Computed values

[r2SCAN ΔSCF on r2SCAN+rVV10 geometries] bare CoSi2(111), ending in a Si-Co-Si trilayer, Zr atom (bonded to 3 N and C, and to 3 Co of the surface) of intact adsorbed ZrCp(NMe2)3, coverage 0.91 per nm² (remark: its lab check passed, but had no case like this; partly dissociated, with a bond stretched by over 18%; its calibration, in a metal, may not carry over; less sure for a transition metal in a compound): EB(Zr 3d5/2) (EF = 0, calibrated to one experimental line) = 180.53 eV
[HSE06 ΔSCF on r2SCAN+rVV10 geometries] a-InGaZnO₄ with OH coverage of 6.9 nm⁻², Zr atom (in C4H13N2OZr; bonded to O and 2 N, and to 2 O of the surface) of the adsorbed product of the step O-Zr(NMe2)3* + H2O → O-Zr(NMe2)2(OH)* + HNMe2 (earlier: Zr(NMe2)4 binds at O-H and loses NMe2 as HNMe2), surface concentration Γ = 0.86 nm⁻² (remark: its lab check passed, but had no case like this; one small patch, and a learned potential made the glass; the surface is metastable, as it has a lower form; its calibration, in a metal, may not carry over; the product may have lower forms; less sure for a transition metal in a compound): Zr 3d5/2 binding energy (referenced to the vacuum level of the adsorbate-free surface, calibrated to one measured line) = 185.96 eV
[PBEsol ΔSCF on r2SCAN+rVV10 geometries] bare m-ZrO₂(1̄11) surface, surface Zr atom (bonded to 6 O, and to Cl of the adsorbate; 1.3 Å below the adsorbate-free surface's top heavy atom; one of 2 alike) beside reacted SiH3Cl (split into SiH3 (on O) and Cl (on Zr)), surface concentration Γ = 0.75 nm⁻² (remark: its lab check passed, but had no case like this; its calibration, in a metal, may not carry over; other products may be lower; less sure for a transition metal in a compound): Zr 3d5/2 binding energy (referenced to the vacuum level of the adsorbate-free surface, calibrated to one measured line) = 186.48 eV